Crystal; Space group; System; Functional; Lattice constant a [Å]; Lattice parameter b [Å]; c [Å]; Crystal density [g/cm3]; Mean nearest-neighbour (NN) spacing [Å]; Distance from copper to the closest atom in its first coordination shell [Å]
In3Cu5O4; C2; +2.25% biaxial strain in the (100) plane; DFT-PBE; 6.099; 7.564; 9.425; 5.595; 1.988; 1.841